Simulation summary

r²SCAN run on Zr2Ti5Co2Rh [P4/mbm] finished: 4d orbital population per Rh atom (occupied states) = 8.3, mean energy of the filled rhodium 4d states measured from the Fermi level = -3.43 eV
r²SCAN run on Sn3Zr5S [No. 193], Sn-119 Mossbauer data finished: Sn Mössbauer shift δ (w.r.t. CaSnO3 or SnO2) = 1.69 mm/s, QS(Sn) = -1.18 mm/s, electric field gradient (EFG) Vzz at tin nuclei = 13.2 ×10²¹ V/m², η of the EFG at Sn = 0.72
r2SCAN+rVV10 run on C14H13IN2O5 [No. 9] finished: mean Bader effective charge QB of C = 0.44 e, mean Bader effective charge QB of H = 0.07 e, mean Bader effective charge QB of O = -1.18 e, mean Bader effective charge QB of N = -0.77 e, mean Bader effective charge QB of I = 0.32 e
r2SCAN shifted to the HSE06 gap run on CsTlZnF6 [Imma] finished: refractive index for 589 nm light polarised parallel to the a-axis = 1.57, b-axis refractive index at 589 nm = 1.53, refractive index at 589 nm for light polarized along c = 1.54
r²SCAN run on Fe2GaAl [I4/mmm] finished: unscreened free-carrier plasma energy ħω_p = 4.52 eV, lowest principal unscreened plasma frequency = 3.61 eV, lowest bulk plasmon energy = 17.84 eV, solar absorptivity of the opaque material = 47 %, luminous transmittance of a 10 nm thick film = 30 %, hyperbolic bandwidth = 0.00 eV
r²SCAN run on ordered Zr0.25Ti0.75Au [No. 99] finished: mean Bader effective charge QB of Zr = 1.06 e, mean Bader effective charge QB of Ti = 1.02 e, mean Bader effective charge QB of Au = -1.03 e
r²SCAN run on Ga2Ni5Ge [No. 139] finished: ε2^inter(3 eV) = 8.0, ε2^inter(5 eV) = 12
r²SCAN run on CuHPO4 [No. 148] finished: electron DOS effective mass = 8.9 mₑ, effective density of states at the conduction band edge at 300 K = 6.6e+20 cm⁻³, CB1–CB2 separation within the CBM spin channel = 0.00 eV, hole effective mass mh* = 14 mₑ, mdh* = 16 mₑ, hole effective density of states (Nv) at 300 K = 1.6e+21 cm⁻³